Relaxed structures from a DFT study of these cases:
- a 2-atom Fe cluster on bare AlN(10-10)
- a single Fe adatom on bare AlN(10-10)
- a 3-atom Fe cluster on bare AlN(10-10)
- a 4-atom Fe cluster on bare AlN(10-10)
- a 5-atom Fe cluster on bare AlN(10-10)
- a 6-atom Fe cluster on bare AlN(10-10)

They can include metastable forms and reference structures, such as a clean host or a free molecule. Learned potentials proposed many of the starting structures, and made any amorphous part.

A slab (Al48Fe5N48, net moment 14 μB), relaxed in r2SCAN+rVV10 with the first 48 atoms held:
101
Lattice="10.556 0 0 -4.6852 8.7729 0 0 0 27.4" pbc="T T F"
N 8.3 0.931 2
N 0.482 2.393 2
N 3.22 3.856 2
N 5.958 5.318 2
N -1.861 6.78 2
N 0.877 8.242 2
Al 1.306 0.851 2.201
Al 4.044 2.313 2.201
Al 6.782 3.775 2.201
Al -1.037 5.237 2.201
Al 1.701 6.699 2.201
Al 4.439 8.161 2.201
Al 6.656 0.716 2.763
N 3.024 0.928 2.84
Al -1.162 2.178 2.763
N 5.762 2.39 2.84
Al 1.576 3.64 2.763
N -2.057 3.853 2.84
Al 4.313 5.102 2.763
N 0.681 5.315 2.84
Al -3.505 6.564 2.763
N 3.419 6.777 2.84
Al -0.767 8.026 2.763
N -4.399 8.239 2.84
N 6.92 0.221 4.64
N -0.898 1.683 4.64
N 1.84 3.146 4.64
N 4.577 4.608 4.64
N -3.241 6.07 4.64
N -0.503 7.532 4.64
Al -0.01 0.019 4.68
Al 2.728 1.482 4.68
Al 5.466 2.944 4.68
Al -2.352 4.406 4.68
Al 0.386 5.868 4.68
Al 3.124 7.33 4.68
Al 5.277 0.003 5.512
N 1.644 0.218 5.535
Al 8.015 1.465 5.512
N 4.381 1.681 5.535
Al 0.197 2.927 5.512
N 7.119 3.143 5.535
Al 2.935 4.389 5.512
N -0.699 4.605 5.535
Al 5.672 5.852 5.512
N 2.039 6.067 5.535
Al -2.146 7.314 5.512
N 4.776 7.529 5.535
N 8.306 0.951 7.313
Al 4.084 2.201 7.319
Al 6.852 3.679 7.319
N 3.203 3.876 7.316
N 5.949 5.343 7.316
Al 1.747 6.577 7.328
Al 4.514 8.055 7.329
N 0.858 8.249 7.313
Al 1.378 0.744 7.361
N 0.473 2.421 7.351
Al -0.987 5.119 7.36
N -1.879 6.804 7.352
N 5.764 2.385 8.113
Al 6.649 0.728 8.152
Al 9.361 2.213 8.215
Al 1.581 3.676 8.234
Al 4.296 5.134 8.179
N 0.664 5.338 8.229
Al 7.018 6.58 8.235
N 3.405 6.801 8.176
Al -0.778 8.073 8.216
N -4.408 8.267 8.228
N 3.026 0.976 8.26
N 8.459 3.878 8.258
N 6.918 0.225 9.949
Al 5.515 2.858 9.862
N 4.608 4.548 9.933
Al 3.12 7.335 9.953
Al 0.041 0.032 10.059
N 9.645 1.679 10.055
N 1.882 3.151 10.089
Al 0.346 5.834 10.059
N 7.285 6.037 10.09
N -0.491 7.541 10.054
Al 2.775 1.472 10.154
Al 8.185 4.361 10.152
Al 0.149 3.045 10.689
Al -2.216 7.418 10.688
N 2.047 6.044 10.766
N 4.79 7.509 10.764
Al 5.305 0.053 10.887
N 1.661 0.208 10.88
Al 7.957 1.474 10.881
N 4.471 1.715 10.94
N 7.041 3.087 10.937
Al 3.004 4.434 10.937
N -0.702 4.585 10.88
Al 5.596 5.816 10.934
Fe 5.198 3.39 12.135
Fe 2.186 6.616 12.549
Fe 4.244 7.699 12.55
Fe 4.148 5.395 13.312
Fe 3.238 7.117 14.585

A slab (Al48Fe5N48, net moment 16 μB), relaxed in r2SCAN+rVV10 with the first 48 atoms held:
101
Lattice="10.556 0 0 -4.6852 8.7729 0 0 0 27.4" pbc="T T F"
N 8.3 0.931 2
N 0.482 2.393 2
N 3.22 3.856 2
N 5.958 5.318 2
N -1.861 6.78 2
N 0.877 8.242 2
Al 1.306 0.851 2.201
Al 4.044 2.313 2.201
Al 6.782 3.775 2.201
Al -1.037 5.237 2.201
Al 1.701 6.699 2.201
Al 4.439 8.161 2.201
Al 6.656 0.716 2.763
N 3.024 0.928 2.84
Al -1.162 2.178 2.763
N 5.762 2.39 2.84
Al 1.576 3.64 2.763
N -2.057 3.853 2.84
Al 4.313 5.102 2.763
N 0.681 5.315 2.84
Al -3.505 6.564 2.763
N 3.419 6.777 2.84
Al -0.767 8.026 2.763
N -4.399 8.239 2.84
N 6.92 0.221 4.64
N -0.898 1.683 4.64
N 1.84 3.146 4.64
N 4.577 4.608 4.64
N -3.241 6.07 4.64
N -0.503 7.532 4.64
Al -0.01 0.019 4.68
Al 2.728 1.482 4.68
Al 5.466 2.944 4.68
Al -2.352 4.406 4.68
Al 0.386 5.868 4.68
Al 3.124 7.33 4.68
Al 5.277 0.003 5.512
N 1.644 0.218 5.535
Al 8.015 1.465 5.512
N 4.381 1.681 5.535
Al 0.197 2.927 5.512
N 7.119 3.143 5.535
Al 2.935 4.389 5.512
N -0.699 4.605 5.535
Al 5.672 5.852 5.512
N 2.039 6.067 5.535
Al -2.146 7.314 5.512
N 4.776 7.529 5.535
Al 1.365 0.743 7.338
N 8.287 0.948 7.307
N 0.475 2.414 7.306
Al 6.833 3.66 7.33
N 3.205 3.877 7.339
Al -0.97 5.13 7.33
N 5.942 5.335 7.319
N -1.866 6.802 7.319
Al 4.495 8.053 7.338
N 0.867 8.267 7.339
Al 4.099 2.195 7.35
Al 1.768 6.588 7.35
Al 6.66 0.754 8.212
N 2.998 0.945 8.241
Al -1.18 2.211 8.173
N 5.748 2.418 8.224
Al 1.541 3.657 8.211
N -2.072 3.881 8.181
Al 4.304 5.136 8.203
N 0.666 5.341 8.223
Al -3.52 6.593 8.174
N 3.419 6.807 8.242
Al -0.79 8.054 8.203
N -4.407 8.254 8.213
N -0.888 1.665 9.918
Al 0.001 0 10.018
N 6.95 0.211 10.034
N 1.831 3.115 10.033
Al -2.334 4.372 9.982
N 4.597 4.595 10.05
N -3.229 6.049 9.969
Al 2.752 1.457 10.097
Al 5.458 2.896 10.065
Al 0.43 5.848 10.065
Al 3.13 7.297 10.097
N -0.504 7.508 10.05
Al 5.24 0.11 10.68
Al 2.867 4.479 10.68
N 7.133 3.119 10.82
N -0.687 4.58 10.819
Al 5.692 5.887 10.827
Al -2.186 7.316 10.828
N 1.651 0.167 10.933
Al 8.079 1.477 10.933
N 4.394 1.653 10.876
Al 0.151 2.88 10.932
N 2.054 6.041 10.877
N 4.815 7.494 10.932
Fe 0.797 1.027 12.517
Fe 4.574 8.683 12.517
Fe 7.412 3.452 12.68
Fe -1.112 4.535 12.68
Fe -1.173 2.201 13.307

A slab (Al48Fe5N48, net moment 14 μB), relaxed in r2SCAN+rVV10 with the first 48 atoms held:
101
Lattice="10.556 0 0 -4.6852 8.7729 0 0 0 27.4" pbc="T T F"
N 8.3 0.931 2
N 0.482 2.393 2
N 3.22 3.856 2
N 5.958 5.318 2
N -1.861 6.78 2
N 0.877 8.242 2
Al 1.306 0.851 2.201
Al 4.044 2.313 2.201
Al 6.782 3.775 2.201
Al -1.037 5.237 2.201
Al 1.701 6.699 2.201
Al 4.439 8.161 2.201
Al 6.656 0.716 2.763
N 3.024 0.928 2.84
Al -1.162 2.178 2.763
N 5.762 2.39 2.84
Al 1.576 3.64 2.763
N -2.057 3.853 2.84
Al 4.313 5.102 2.763
N 0.681 5.315 2.84
Al -3.505 6.564 2.763
N 3.419 6.777 2.84
Al -0.767 8.026 2.763
N -4.399 8.239 2.84
N 6.92 0.221 4.64
N -0.898 1.683 4.64
N 1.84 3.146 4.64
N 4.577 4.608 4.64
N -3.241 6.07 4.64
N -0.503 7.532 4.64
Al -0.01 0.019 4.68
Al 2.728 1.482 4.68
Al 5.466 2.944 4.68
Al -2.352 4.406 4.68
Al 0.386 5.868 4.68
Al 3.124 7.33 4.68
Al 5.277 0.003 5.512
N 1.644 0.218 5.535
Al 8.015 1.465 5.512
N 4.381 1.681 5.535
Al 0.197 2.927 5.512
N 7.119 3.143 5.535
Al 2.935 4.389 5.512
N -0.699 4.605 5.535
Al 5.672 5.852 5.512
N 2.039 6.067 5.535
Al -2.146 7.314 5.512
N 4.776 7.529 5.535
N 8.295 0.955 7.32
Al 4.09 2.198 7.327
N 0.473 2.418 7.349
Al 6.851 3.674 7.327
N 3.201 3.87 7.307
N 5.956 5.343 7.307
Al 1.748 6.585 7.327
N -1.877 6.802 7.349
Al 4.508 8.059 7.328
N 0.859 8.258 7.319
Al 1.357 0.729 7.358
Al -0.964 5.128 7.357
Al 6.636 0.748 8.17
N 3.009 0.949 8.224
Al 9.373 2.199 8.216
N 5.755 2.405 8.162
Al 1.579 3.684 8.225
N -2.066 3.877 8.224
Al 4.296 5.135 8.158
Al 7.013 6.587 8.226
N 3.405 6.803 8.16
Al -0.772 8.055 8.22
N 0.684 5.353 8.256
N 6.123 8.259 8.256
Al 5.465 2.947 9.936
N 4.594 4.578 9.89
Al 3.129 7.321 9.931
N 6.925 0.206 9.968
Al 2.688 1.44 10.056
N 9.653 1.639 10.072
N 1.868 3.145 10.065
Al -2.293 4.422 10.055
Al 0.448 5.831 10.141
N 7.298 6.049 10.068
N -0.465 7.508 10.07
Al 5.857 8.72 10.141
Al 0.148 3.023 10.692
Al -2.197 7.41 10.697
Al 7.955 1.489 10.823
N 4.39 1.656 10.752
N 7.135 3.128 10.755
Al 5.291 0.054 10.852
N 1.647 0.185 10.879
Al 3.025 4.401 10.924
N -0.671 4.58 10.88
Al 5.609 5.787 10.925
N 2.135 6.075 10.909
N 4.713 7.458 10.911
Fe 3.573 6.479 12.293
Fe 4.65 2.077 12.572
Fe 6.682 3.2 12.588
Fe 4.689 4.415 13.102
Fe 5.558 2.801 14.608

A slab (Al48Fe5N48, net moment 14 μB), relaxed in PBEsol with the first 48 atoms held:
101
Lattice="10.556 0 0 -4.6852 8.7729 0 0 0 27.4" pbc="T T F"
N 8.3 0.931 2
N 0.482 2.393 2
N 3.22 3.856 2
N 5.958 5.318 2
N -1.861 6.78 2
N 0.877 8.242 2
Al 1.306 0.851 2.201
Al 4.044 2.313 2.201
Al 6.782 3.775 2.201
Al -1.037 5.237 2.201
Al 1.701 6.699 2.201
Al 4.439 8.161 2.201
Al 6.656 0.716 2.763
N 3.024 0.928 2.84
Al -1.162 2.178 2.763
N 5.762 2.39 2.84
Al 1.576 3.64 2.763
N -2.057 3.853 2.84
Al 4.313 5.102 2.763
N 0.681 5.315 2.84
Al -3.505 6.564 2.763
N 3.419 6.777 2.84
Al -0.767 8.026 2.763
N -4.399 8.239 2.84
N 6.92 0.221 4.64
N -0.898 1.683 4.64
N 1.84 3.146 4.64
N 4.577 4.608 4.64
N -3.241 6.07 4.64
N -0.503 7.532 4.64
Al -0.01 0.019 4.68
Al 2.728 1.482 4.68
Al 5.466 2.944 4.68
Al -2.352 4.406 4.68
Al 0.386 5.868 4.68
Al 3.124 7.33 4.68
Al 5.277 0.003 5.512
N 1.644 0.218 5.535
Al 8.015 1.465 5.512
N 4.381 1.681 5.535
Al 0.197 2.927 5.512
N 7.119 3.143 5.535
Al 2.935 4.389 5.512
N -0.699 4.605 5.535
Al 5.672 5.852 5.512
N 2.039 6.067 5.535
Al -2.146 7.314 5.512
N 4.776 7.529 5.535
Al 1.365 0.741 7.345
N 8.285 0.948 7.307
N 0.477 2.415 7.307
Al 6.831 3.661 7.336
N 3.203 3.877 7.347
Al -0.969 5.132 7.336
N 5.939 5.336 7.323
N -1.866 6.805 7.323
Al 4.497 8.052 7.345
N 0.869 8.268 7.347
Al 4.099 2.192 7.359
Al 1.771 6.587 7.358
Al 6.665 0.752 8.228
Al -1.184 2.219 8.166
N 5.748 2.417 8.237
Al 1.54 3.653 8.228
N -2.076 3.888 8.191
Al 4.304 5.133 8.216
N 0.667 5.341 8.237
Al -3.518 6.59 8.185
Al -0.788 8.051 8.216
N -4.407 8.253 8.23
N 2.996 0.945 8.259
N 3.42 6.809 8.259
N -0.893 1.675 9.901
Al -0.006 0.012 10.037
Al -2.327 4.359 10.008
N -3.226 6.043 9.983
N 6.958 0.208 10.058
Al 2.757 1.456 10.119
Al 5.459 2.882 10.085
N 1.83 3.107 10.058
N 4.603 4.588 10.065
Al 0.441 5.84 10.084
Al 3.129 7.291 10.119
N -0.501 7.5 10.065
Al 5.241 0.107 10.692
Al 2.869 4.477 10.692
N 7.133 3.097 10.835
N -0.669 4.567 10.835
N 4.392 1.65 10.913
Al 5.703 5.868 10.852
N 2.058 6.041 10.913
Al -2.176 7.298 10.851
N 1.661 0.159 10.965
Al 8.11 1.465 10.956
Al 0.144 2.849 10.956
N 4.816 7.482 10.965
Fe 0.759 0.942 12.453
Fe 4.667 8.667 12.452
Fe 7.488 3.486 12.631
Fe -1.188 4.489 12.631
Fe -1.169 2.192 13.271

A slab (Al48Fe5N48, net moment 14 μB), relaxed in rev-vdW-DF2 with the first 48 atoms held:
101
Lattice="10.556 0 0 -4.6852 8.7729 0 0 0 27.4" pbc="T T F"
N 8.3 0.931 2
N 0.482 2.393 2
N 3.22 3.856 2
N 5.958 5.318 2
N -1.861 6.78 2
N 0.877 8.242 2
Al 1.306 0.851 2.201
Al 4.044 2.313 2.201
Al 6.782 3.775 2.201
Al -1.037 5.237 2.201
Al 1.701 6.699 2.201
Al 4.439 8.161 2.201
Al 6.656 0.716 2.763
N 3.024 0.928 2.84
Al -1.162 2.178 2.763
N 5.762 2.39 2.84
Al 1.576 3.64 2.763
N -2.057 3.853 2.84
Al 4.313 5.102 2.763
N 0.681 5.315 2.84
Al -3.505 6.564 2.763
N 3.419 6.777 2.84
Al -0.767 8.026 2.763
N -4.399 8.239 2.84
N 6.92 0.221 4.64
N -0.898 1.683 4.64
N 1.84 3.146 4.64
N 4.577 4.608 4.64
N -3.241 6.07 4.64
N -0.503 7.532 4.64
Al -0.01 0.019 4.68
Al 2.728 1.482 4.68
Al 5.466 2.944 4.68
Al -2.352 4.406 4.68
Al 0.386 5.868 4.68
Al 3.124 7.33 4.68
Al 5.277 0.003 5.512
N 1.644 0.218 5.535
Al 8.015 1.465 5.512
N 4.381 1.681 5.535
Al 0.197 2.927 5.512
N 7.119 3.143 5.535
Al 2.935 4.389 5.512
N -0.699 4.605 5.535
Al 5.672 5.852 5.512
N 2.039 6.067 5.535
Al -2.146 7.314 5.512
N 4.776 7.529 5.535
N 8.285 0.948 7.315
N 0.477 2.415 7.315
Al 6.831 3.659 7.341
Al -0.968 5.131 7.341
N 5.94 5.337 7.328
N -1.867 6.804 7.328
Al 1.366 0.741 7.351
Al 4.099 2.193 7.365
N 3.204 3.878 7.353
Al 1.77 6.587 7.365
Al 4.496 8.05 7.351
N 0.867 8.268 7.353
Al 6.663 0.751 8.24
Al -1.181 2.214 8.185
Al 1.543 3.654 8.24
N -2.074 3.885 8.199
Al 4.307 5.134 8.231
Al -3.519 6.59 8.199
Al -0.79 8.05 8.231
N -4.407 8.254 8.237
N 2.996 0.946 8.272
N 5.748 2.417 8.25
N 0.666 5.341 8.251
N 3.419 6.809 8.272
N -0.889 1.666 9.93
Al 0.001 0 10.048
Al -2.332 4.369 10.012
N -3.231 6.052 9.999
N 6.957 0.209 10.077
Al 2.755 1.453 10.138
Al 5.46 2.888 10.103
N 1.829 3.108 10.077
N 4.603 4.593 10.085
Al 0.435 5.843 10.103
Al 3.133 7.292 10.138
N -0.505 7.503 10.085
Al 5.242 0.102 10.729
Al 2.872 4.474 10.729
N 4.393 1.651 10.932
N 7.138 3.104 10.85
N -0.678 4.568 10.85
Al 5.709 5.863 10.906
N 2.056 6.041 10.932
Al -2.176 7.29 10.906
N 1.653 0.165 10.99
Al 8.098 1.476 10.973
Al 0.142 2.864 10.973
N 4.816 7.491 10.99
Fe 0.766 0.962 12.525
Fe 4.647 8.672 12.525
Fe 7.429 3.571 12.668
Fe -1.227 4.585 12.668
Fe -1.193 2.235 13.294

A slab (Al48Fe5N48, net moment 14 μB), relaxed in PBEsol with the first 48 atoms held:
101
Lattice="10.556 0 0 -4.6852 8.7729 0 0 0 27.4" pbc="T T F"
N 8.3 0.931 2
N 0.482 2.393 2
N 3.22 3.856 2
N 5.958 5.318 2
N -1.861 6.78 2
N 0.877 8.242 2
Al 1.306 0.851 2.201
Al 4.044 2.313 2.201
Al 6.782 3.775 2.201
Al -1.037 5.237 2.201
Al 1.701 6.699 2.201
Al 4.439 8.161 2.201
Al 6.656 0.716 2.763
N 3.024 0.928 2.84
Al -1.162 2.178 2.763
N 5.762 2.39 2.84
Al 1.576 3.64 2.763
N -2.057 3.853 2.84
Al 4.313 5.102 2.763
N 0.681 5.315 2.84
Al -3.505 6.564 2.763
N 3.419 6.777 2.84
Al -0.767 8.026 2.763
N -4.399 8.239 2.84
N 6.92 0.221 4.64
N -0.898 1.683 4.64
N 1.84 3.146 4.64
N 4.577 4.608 4.64
N -3.241 6.07 4.64
N -0.503 7.532 4.64
Al -0.01 0.019 4.68
Al 2.728 1.482 4.68
Al 5.466 2.944 4.68
Al -2.352 4.406 4.68
Al 0.386 5.868 4.68
Al 3.124 7.33 4.68
Al 5.277 0.003 5.512
N 1.644 0.218 5.535
Al 8.015 1.465 5.512
N 4.381 1.681 5.535
Al 0.197 2.927 5.512
N 7.119 3.143 5.535
Al 2.935 4.389 5.512
N -0.699 4.605 5.535
Al 5.672 5.852 5.512
N 2.039 6.067 5.535
Al -2.146 7.314 5.512
N 4.776 7.529 5.535
N 8.297 0.957 7.325
Al 4.088 2.198 7.333
Al 6.852 3.674 7.333
N 3.198 3.871 7.31
N 5.956 5.345 7.31
Al 1.748 6.584 7.333
Al 4.509 8.059 7.333
N 0.857 8.259 7.325
Al 1.355 0.726 7.364
N 0.475 2.421 7.356
Al -0.961 5.127 7.364
N -1.879 6.801 7.356
Al 6.638 0.749 8.174
N 3.006 0.948 8.235
Al 9.377 2.198 8.23
N 5.754 2.404 8.17
Al 1.581 3.686 8.242
N -2.063 3.878 8.235
Al 4.295 5.136 8.165
Al 7.01 6.585 8.242
N 3.402 6.808 8.171
Al -0.774 8.052 8.229
N 0.685 5.359 8.273
N 6.118 8.261 8.274
Al 5.462 2.953 9.949
N 4.588 4.588 9.894
N 6.929 0.206 9.985
Al 3.133 7.311 9.95
Al 2.677 1.438 10.07
N 9.653 1.631 10.093
N 1.868 3.15 10.083
Al -2.287 4.425 10.069
N 7.296 6.048 10.082
N -0.457 7.506 10.093
Al 0.461 5.823 10.163
Al 5.856 8.704 10.163
Al 0.147 3.025 10.711
Al -2.2 7.409 10.711
Al 5.281 0.079 10.827
Al 7.949 1.504 10.83
N 4.378 1.661 10.774
N 7.138 3.135 10.773
N 1.642 0.186 10.913
N -0.671 4.588 10.913
Al 3.05 4.379 10.977
Al 5.618 5.75 10.977
N 2.144 6.071 10.952
N 4.715 7.443 10.951
Fe 3.562 6.508 12.289
Fe 4.494 2.346 12.525
Fe 6.505 3.416 12.525
Fe 4.58 4.602 13.144
Fe 5.643 2.612 14.401

A slab (Al48Fe5N48, net moment 14 μB), relaxed in rev-vdW-DF2 with the first 48 atoms held:
101
Lattice="10.556 0 0 -4.6852 8.7729 0 0 0 27.4" pbc="T T F"
N 8.3 0.931 2
N 0.482 2.393 2
N 3.22 3.856 2
N 5.958 5.318 2
N -1.861 6.78 2
N 0.877 8.242 2
Al 1.306 0.851 2.201
Al 4.044 2.313 2.201
Al 6.782 3.775 2.201
Al -1.037 5.237 2.201
Al 1.701 6.699 2.201
Al 4.439 8.161 2.201
Al 6.656 0.716 2.763
N 3.024 0.928 2.84
Al -1.162 2.178 2.763
N 5.762 2.39 2.84
Al 1.576 3.64 2.763
N -2.057 3.853 2.84
Al 4.313 5.102 2.763
N 0.681 5.315 2.84
Al -3.505 6.564 2.763
N 3.419 6.777 2.84
Al -0.767 8.026 2.763
N -4.399 8.239 2.84
N 6.92 0.221 4.64
N -0.898 1.683 4.64
N 1.84 3.146 4.64
N 4.577 4.608 4.64
N -3.241 6.07 4.64
N -0.503 7.532 4.64
Al -0.01 0.019 4.68
Al 2.728 1.482 4.68
Al 5.466 2.944 4.68
Al -2.352 4.406 4.68
Al 0.386 5.868 4.68
Al 3.124 7.33 4.68
Al 5.277 0.003 5.512
N 1.644 0.218 5.535
Al 8.015 1.465 5.512
N 4.381 1.681 5.535
Al 0.197 2.927 5.512
N 7.119 3.143 5.535
Al 2.935 4.389 5.512
N -0.699 4.605 5.535
Al 5.672 5.852 5.512
N 2.039 6.067 5.535
Al -2.146 7.314 5.512
N 4.776 7.529 5.535
N 8.297 0.956 7.33
Al 4.089 2.197 7.339
Al 6.852 3.672 7.339
N 3.199 3.871 7.317
N 5.956 5.344 7.316
Al 1.748 6.582 7.34
Al 4.51 8.057 7.34
N 0.858 8.258 7.33
Al 1.357 0.727 7.371
N 0.474 2.42 7.36
Al -0.962 5.125 7.371
N -1.879 6.801 7.361
Al 6.639 0.748 8.186
Al 9.377 2.197 8.24
N 5.754 2.405 8.185
Al 4.297 5.133 8.182
N 3.404 6.805 8.183
Al -0.774 8.051 8.239
N 3.008 0.949 8.251
Al 1.58 3.683 8.253
N -2.065 3.877 8.251
N 0.683 5.356 8.284
Al 7.012 6.584 8.253
N 6.122 8.26 8.284
N 4.59 4.584 9.919
N 6.929 0.206 10
Al 5.464 2.948 9.971
Al 3.135 7.31 9.966
Al 2.685 1.44 10.094
N 9.654 1.635 10.108
N 1.869 3.147 10.1
Al -2.293 4.418 10.093
N 7.298 6.047 10.1
N -0.461 7.508 10.107
Al 0.456 5.826 10.179
Al 5.857 8.711 10.179
Al 0.151 3.02 10.75
N 4.386 1.662 10.809
N 7.133 3.128 10.808
Al -2.198 7.403 10.75
Al 5.284 0.073 10.856
N 1.645 0.184 10.932
Al 7.953 1.498 10.859
N -0.672 4.585 10.932
Al 3.04 4.386 10.996
Al 5.616 5.762 10.995
N 2.141 6.071 10.96
N 4.716 7.447 10.962
Fe 3.555 6.523 12.349
Fe 4.516 2.291 12.607
Fe 6.54 3.365 12.607
Fe 4.592 4.582 13.172
Fe 5.631 2.639 14.534

A slab (Al48Fe6N48, net moment 20 μB), relaxed in r2SCAN+rVV10 with the first 48 atoms held:
102
Lattice="10.556 0 0 -4.6852 8.7729 0 0 0 27.4" pbc="T T F"
N 8.3 0.931 2
N 0.482 2.393 2
N 3.22 3.856 2
N 5.958 5.318 2
N -1.861 6.78 2
N 0.877 8.242 2
Al 1.306 0.851 2.201
Al 4.044 2.313 2.201
Al 6.782 3.775 2.201
Al -1.037 5.237 2.201
Al 1.701 6.699 2.201
Al 4.439 8.161 2.201
Al 6.656 0.716 2.763
N 3.024 0.928 2.84
Al -1.162 2.178 2.763
N 5.762 2.39 2.84
Al 1.576 3.64 2.763
N -2.057 3.853 2.84
Al 4.313 5.102 2.763
N 0.681 5.315 2.84
Al -3.505 6.564 2.763
N 3.419 6.777 2.84
Al -0.767 8.026 2.763
N -4.399 8.239 2.84
N 6.92 0.221 4.64
N -0.898 1.683 4.64
N 1.84 3.146 4.64
N 4.577 4.608 4.64
N -3.241 6.07 4.64
N -0.503 7.532 4.64
Al -0.01 0.019 4.68
Al 2.728 1.482 4.68
Al 5.466 2.944 4.68
Al -2.352 4.406 4.68
Al 0.386 5.868 4.68
Al 3.124 7.33 4.68
Al 5.277 0.003 5.512
N 1.644 0.218 5.535
Al 8.015 1.465 5.512
N 4.381 1.681 5.535
Al 0.197 2.927 5.512
N 7.119 3.143 5.535
Al 2.935 4.389 5.512
N -0.699 4.605 5.535
Al 5.672 5.852 5.512
N 2.039 6.067 5.535
Al -2.146 7.314 5.512
N 4.776 7.529 5.535
Al 1.368 0.735 7.338
N 8.283 0.946 7.319
Al 4.11 2.208 7.346
N 0.48 2.414 7.325
N 3.229 3.889 7.34
Al -0.985 5.128 7.334
N 5.945 5.337 7.32
Al 1.767 6.588 7.34
N -1.874 6.799 7.299
N 0.861 8.26 7.313
Al 6.834 3.663 7.351
Al 4.493 8.036 7.352
Al 6.622 0.753 8.182
N 3.008 0.966 8.225
Al 9.377 2.201 8.168
Al 1.581 3.666 8.171
N -2.059 3.867 8.213
Al 4.334 5.138 8.25
N 0.677 5.32 8.217
Al -3.522 6.599 8.191
N 3.396 6.782 8.243
Al -0.801 8.056 8.176
N -4.411 8.272 8.206
N 5.731 2.427 8.254
N -3.228 6.051 9.943
N -0.516 7.493 9.939
N 6.937 0.193 9.967
N -0.868 1.652 10.005
N 1.875 3.15 10.038
Al 8.154 4.372 10.049
Al 0.375 5.851 10.011
Al 2.772 1.445 10.064
Al 5.475 2.921 10.15
N 4.609 4.632 10.127
Al 3.167 7.318 10.092
Al 5.871 8.723 10.055
Al 7.965 1.533 10.662
Al 0.164 2.991 10.661
Al 2.887 4.538 10.721
Al 5.273 0.004 10.768
N 1.661 0.198 10.857
N 4.383 1.631 10.941
N 7.149 3.085 10.86
N -0.698 4.553 10.866
Al -2.149 7.275 10.878
N 4.781 7.534 10.858
Al 5.743 5.996 10.99
N 1.986 6.093 10.97
Fe 0.863 7.003 12.517
Fe -0.985 5.4 12.601
Fe 1.88 0.068 12.791
Fe 4.176 0.713 12.805
Fe -3.098 6.448 13.185
Fe -1.083 7.482 13.83

A slab (Al48Fe6N48, net moment 19 μB), relaxed in r2SCAN+rVV10 with the first 48 atoms held:
102
Lattice="10.556 0 0 -4.6852 8.7729 0 0 0 27.4" pbc="T T F"
N 8.3 0.931 2
N 0.482 2.393 2
N 3.22 3.856 2
N 5.958 5.318 2
N -1.861 6.78 2
N 0.877 8.242 2
Al 1.306 0.851 2.201
Al 4.044 2.313 2.201
Al 6.782 3.775 2.201
Al -1.037 5.237 2.201
Al 1.701 6.699 2.201
Al 4.439 8.161 2.201
Al 6.656 0.716 2.763
N 3.024 0.928 2.84
Al -1.162 2.178 2.763
N 5.762 2.39 2.84
Al 1.576 3.64 2.763
N -2.057 3.853 2.84
Al 4.313 5.102 2.763
N 0.681 5.315 2.84
Al -3.505 6.564 2.763
N 3.419 6.777 2.84
Al -0.767 8.026 2.763
N -4.399 8.239 2.84
N 6.92 0.221 4.64
N -0.898 1.683 4.64
N 1.84 3.146 4.64
N 4.577 4.608 4.64
N -3.241 6.07 4.64
N -0.503 7.532 4.64
Al -0.01 0.019 4.68
Al 2.728 1.482 4.68
Al 5.466 2.944 4.68
Al -2.352 4.406 4.68
Al 0.386 5.868 4.68
Al 3.124 7.33 4.68
Al 5.277 0.003 5.512
N 1.644 0.218 5.535
Al 8.015 1.465 5.512
N 4.381 1.681 5.535
Al 0.197 2.927 5.512
N 7.119 3.143 5.535
Al 2.935 4.389 5.512
N -0.699 4.605 5.535
Al 5.672 5.852 5.512
N 2.039 6.067 5.535
Al -2.146 7.314 5.512
N 4.776 7.529 5.535
Al 1.366 0.746 7.335
N 8.293 0.954 7.317
Al 4.1 2.198 7.349
N 0.473 2.415 7.309
Al 6.834 3.659 7.332
N 3.208 3.879 7.332
Al -0.974 5.128 7.332
N 5.94 5.332 7.318
Al 1.764 6.586 7.346
N -1.871 6.801 7.321
Al 4.493 8.053 7.334
N 0.873 8.269 7.34
Al 6.664 0.759 8.217
N 3.002 0.943 8.236
Al -1.173 2.214 8.196
N 5.748 2.417 8.224
Al 1.547 3.664 8.2
N -2.072 3.879 8.189
Al 4.304 5.133 8.213
N 0.661 5.343 8.223
Al 7.025 6.588 8.176
N 3.414 6.804 8.227
Al -0.786 8.055 8.191
N -4.409 8.257 8.201
Al 10.548 0.004 9.998
N 6.96 0.212 10.044
N -0.867 1.68 9.963
N 1.845 3.121 10.001
Al -2.334 4.372 9.991
N 7.316 6.044 9.976
N -0.5 7.507 10.045
Al 2.754 1.468 10.089
Al 5.454 2.898 10.067
N 4.593 4.591 10.052
Al 0.421 5.835 10.072
Al 3.117 7.283 10.068
Al 5.244 0.109 10.678
Al 2.868 4.47 10.708
Al -2.202 7.346 10.74
N 7.133 3.108 10.814
N -0.707 4.59 10.835
N 1.642 0.177 10.897
N 4.394 1.648 10.873
Al 0.201 2.921 10.932
Al 5.699 5.85 10.904
N 2.05 6.038 10.87
N 4.807 7.477 10.859
Al 8.09 1.474 10.956
Fe 4.609 8.411 12.516
Fe 0.785 0.687 12.63
Fe 7.409 3.45 12.662
Fe -1.046 4.336 12.738
Fe 9.258 1.937 13.427
Fe 0.698 2.882 13.438
